Crystal; System; Method; Remark; Result
gas-phase dissociation InCl2(SMe)⁻ → InCl(SMe)⁻ + Cl; -; ωB97M-V//ωB97X-D3(BJ); not checked against measurements; dissociation energy at 0 K 2.96 eV
4H-SiC; Zn substituting for Si, most stable geometry for each charge state; hybrid DFT (HSE06); not checked against measurements; "change in charged-state formation energy at EF = VBM, q = -2, hydrostatic ΔV/V = -1.5% 127 meV; change in charged-state formation energy at EF = VBM, q = -2, hydrostatic ΔV/V = +1.5% -128 meV; change in defect formation energy at -2% biaxial strain in the (001) plane for charge state -2, with the Fermi level at the VBM 140 meV; change in defect formation energy at +2% biaxial strain in the (001) plane for charge state -2, with the Fermi level at the VBM -503 meV; change in defect formation energy at -1% strain under uniaxial stress along [100] for charge state -2, most favorable orientation, Fermi level at the VBM -77 meV; change in defect formation energy at +1% strain under uniaxial stress along [100] for charge state -2, most favorable orientation, Fermi level at the VBM -136 meV"
gaseous ScH2⁻; singlet, anion of: scandium dihydride; PBE0-D3(BJ)//ωB97X-D3(BJ); -; ΔE_elec(triplet − singlet) 0.14 eV
the reaction WCl2* → WCl* + Cl* on Si-terminated tetragonal WSi2(112); -; rev-vdW-DF2; this method missed its lab check; activation energy from the adsorbed reactant 0.02 eV